DFT results

compound	symmetry	functional	result
MnFe14Si	Cmmm	DFT-PBEsol	lattice constant a 5.560 Å; lattice constant b 7.862 Å; lattice constant c 7.878 Å; density 8.340 g/cm³; mean distance to the nearest neighbour 2.402 Å; shortest distance from Si to its first shell of neighbours 2.407 Å
KPbBr3	R-3c	mBEEF	formation energy -1.47 eV per atom
NiTa8	#139	MACE-MPA-0 (machine-learned potential)	lowest optical phonon at the zone centre (negative if imaginary) 70.23 cm⁻¹
Cu2SrAsF8	#2	PBEsol+DMFT	largest lasting moment of a d shell in the paramagnet 0.959 μB; largest instantaneous moment of a d shell 0.991 μB